DFT results

r2SCAN+D3(BJ) gives Zr2SnSSe5 [P3m1] a frequency of the lowest Γ-point optical mode (negative values denote imaginary frequencies) of 18.99 1/cm.